* K2Nb3Cl9 (C2/m): a calculation of effective masses (r²SCAN on HSE06's structure, without spin-orbit coupling) energy of the lowest opposite-spin conduction state above the conduction band minimum 0.00 eV, interband spacing to the next-higher band at the electron band edge 0.04 eV, minimum splitting between the top two valence bands near the VBM 0.87 eV, smallest principal effective mass of holes 10.00 m_0, highest hole effective mass in any crystal direction 20.17 m_0, depth of the highest opposite-spin valence state below the valence band maximum 0.00 eV
* tetragonal BeZn$_3$O$_4$ (I-42m): a calculation of effective masses (r²SCAN on HSE06's structure, without spin-orbit coupling) energy of the lowest opposite-spin conduction state above the conduction band minimum 0.00 eV, interband spacing to the next-higher band at the electron band edge 4.00 eV, minimum splitting between the top two valence bands near the VBM 0.00 eV, smallest principal effective mass of holes 1.62 m_0, highest hole effective mass in any crystal direction 1.75 m_0, depth of the highest opposite-spin valence state below the valence band maximum 0.00 eV